DFT results

Task: estimate the DFT-r2SCAN result for V_C near the interface of SiO₂ on the polar faces of 4H-SiC, model 3 (3.8 Å from the SiO₂/4H-SiC(0001) interface (Si face, interface 1), on the SiC side, site bonded to 4 Si) (remark: one site in one model; shallow levels aren't counted).
Answer: most stable defect charge state at the valence-band edge of 4H-SiC 2 e and defect charge state with the Fermi level at the conduction band edge of 4H-SiC -2 e